* ordered IrSnSe0.5S0.5 (space group P-1, triclinic), 4/4 SL: r2SCAN calculated band gap 0.6 eV